{"formula": "rhombohedral perovskite KNbO₃", "case": "-4.5% equibiaxial strain in (112̄0)", "xc": "r²SCAN", "calculated Eg [eV]": 2.52}
{"formula": "tetragonal SrNiGa₆", "sg": "P4/mmm, No. 123", "xc": "optB88-vdW", "calculated Eg [eV]": 0.00}